PBE predicts that the (101̄0) surface of GaAl in R3̄m, #166 (6.7 Å thick film) has a work function Φ of 4.29 eV. PBEsol predicts that a (10-10) film of Pd (about 9 Å thick, with Pt for the outermost Pd) has a work function Φ of 5.73 eV. PBEsol gives the (112̄0) surface of ScTaC₂ in R3̄m, #166 (7.9 Å thick film) a work function Φ of 3.94 eV. PBEsol predicts that the (101̄0) surface of AcN in P6₃mc, #186 (14.7 Å thick film) has a work function Φ of 1.90 eV. PBE predicts that an atomically thin sheet of TiSe₂ (remark: doubtful) has a work function Φ of 5.34 eV. LDA gives the (110) surface of Na2CdPb in F-43m (10.6 Å film) a work function Φ of 3.27 eV. vdW-DF-cx gives Nb_W in a sheet of WSeTe (1 out of 12) (remark: doubtful) a work function Φ of 5.54 eV. In experiments on Ag (Fm-3m), the work function is 4.26 eV (flagged relatively uncertain, photoemission). PBE predicts that the (0001) surface of 4H hexagonal Ag (12.1 Å thick film) has a work function Φ of 4.51 eV.